Computed values

## elementary step CHC(C)NH2* → CHC(C)NH* + H* at the Co/Si-terminated (110) surface of CoSi2
RPBE//rev-vdW-DF2 results
remark: not checked against measurements
energy change of the surface reaction, each species adsorbed on its own: -0.12 eV

## TiN(111), with a full layer of O in the places of the next N, and H on one O in three, Cl atom (in Cl5Si2; bonded to Si; one of 5 alike) of the adsorbed product of the step O-H* + Si2Cl6 → O-Si(SiCl3)Cl2* + HCl (SiCl3 = trichlorosilyl), coverage 1.08 per nm²
r²SCAN ΔSCF on r²SCAN+rVV10 geometries results
remark: its lab check passed, but had no case like this; an idealized termination; the product may have lower forms; the hole is probably overscreened in this small cell; a charge-transfer final state, so the main line may lie higher
binding energy of the Cl 2p3/2 photoemission line (zero at the Fermi level, calibrated using one measured line): 200.63 eV

## amorphous SiO2 with an OH coverage of 4.1 nm⁻², etch step (*O)2Si(OH)2 + HF(g) + NH3(g) → (*O)SiF(OH)2 + *OH + NH3(g) (HF breaking the Si-O back bond, with NH3 as the proton's relay), 1.45 nm² cell, Si site starting with 1.60, 1.63, 1.64 and 1.64 Å bonds to O
r²SCAN+rVV10 results
remark: not checked against measurements; a better way to the gas may need less; one patch of a glass that a learned potential made; one site of one small amorphous model; the surface is metastable, as it has a lower form
E_des(product): 0.75 eV

## a-InGaZnO (In:Ga:Zn = 1:2:1), Ga atom (bonded to 4 O at 1.81 to 1.88 Å) (the 2nd highest in coupling of 3 such), defect-free, melt-quenched sample 6
r2SCAN meta-GGA results
remark: such values missed their lab check; a learned potential made the glass
NQCC C_Q for Ga-71: 12.1 MHz
asymmetry parameter of the nuclear quadrupole interaction: 0.73

## reaction Cu(CH3CH(CH2)CH3)* → Cu(CH3C(CH2)CH3)* + H* on Al/Cu-terminated θ-CuAl2(101)
harmonic transition-state theory on rev-vdW-DF2 results
remark: this method missed its lab check on barriers; a bond is so stretched that an adsorbate may be little more than its pieces
log10(kf/s⁻¹) at 200 °C: 5.4
log10(kf/s⁻¹) at 300 °C: 6.7
log10(kf/s⁻¹) at 400 °C: 7.6

## rutile tin dioxide, vacancy–Ta defect pair (V(Sn)–Ta(Sn)), charge -2, spin 1/2, about C1 symmetry, nucleus: Ta with 6 O at 1.82 to 2.15 Å, part of the defect, 5.03 Å from the atom with the most spin
DD-PBE0 on HSE06 geometries results
remark: transition-metal guests' couplings missed their lab check; the PAW potential made test molecules' isotropic parts too large; the isotropic part lacks core polarization
Fermi contact term of the ¹⁸¹Ta hyperfine coupling: -0.16 MHz

## tetragonal (P42/nmc) phase of ZrO2 doped with Ho on 12.5% of cation sites, with 3.12% of the O sites vacant for charge compensation, stress-free, Zr28Ho4O62 SQS supercell, one configuration
r²SCAN+rVV10 results
mean BEC of Ho: 4.00 e
mean BEC of Zr: 5.40 e
mean BEC of O: -2.69 e

## nitrogen interstitial close to the SiO2/Si3N4 interface, 3.1 Å into amorphous Si3N4 from interface 1, bonded to 1 N + 2 Si at charge +1 and to 3 Si at charge -3
r2SCAN meta-GGA results
remark: one site in one model; a metastable level in HSE06; the same calculation in HSE06 missed its lab check
-1/-2 CTL referenced to the VBM of amorphous Si3N4: 2.45 eV
-2/-3 CTL referenced to the VBM of amorphous Si3N4: 2.54 eV

## H_i in a-In-Zn-O (In:Zn = 1:1), sample #3 (162 atoms), Fermi level at the CBM, relative to ½H2
HISS results
remark: a learned potential made the glass; the activation energy is too high, to judge by measurements
combined formation (lowest) and long-range migration energy, E_f + Eb, in the +1 charge state: 0.12 eV

## silicon (100) surface (2×1) whose dimers each carry one hydrogen atom and one OH group, with all the groups on the same side of the row, Si atom (bonded to 2 Cl, and to O of the surface) of intact adsorbed SiCl2, adsorption density 0.85 nm⁻²
PBEsol ΔSCF on r²SCAN+rVV10 geometries results
remark: its lab check passed, but had no case like this; the surface is metastable, as it has a lower form; at best metastable, as a reacted form is lower
Si 2p3/2 binding energy (referenced to the vacuum level of the adsorbate-free surface, calibrated to one measured line): 106.23 eV
Si 2p3/2 CLS relative to the substrate component: 2.52 eV

## cubic Y2O3 in Ia-3, Pd migration by the interstitial mechanism, path: the lowest for long-range travel, charge +2
HSE06 hybrid DFT results
remark: a change of spin could lower the barrier; the supercell may bias an open shell's anisotropy; not checked against measurements
dE_m/dε for in-plane biaxial strain, (001) plane (ε > 0 in tension, min. over orientations): -78 meV/%
rate of change of the diffusion barrier with equibiaxial tensile strain in the (001) plane, highest value over orientations: 8 meV/%
lowest (signed) strain coefficient of the migration energy among orientations, under uniaxial tension along [110]: -82 meV/%
largest (most positive) strain coefficient of the migration energy among orientations, under uniaxial tension along [110]: 56 meV/%

## α-alumina in R-3c, No. 167, Si–N defect pair (Si(Al)–N(O)), lowest-energy configuration for each charge state
r2SCAN meta-GGA results
remark: not checked against measurements
charge-state transition level (0/2-) referenced to the VBM: 6.52 eV
shift per unit pressure of the (0/-2) defect level measured from the valence band edge, ET − EV: 41 meV/GPa
d[EC − ε(0/-2)]/dP: 9 meV/GPa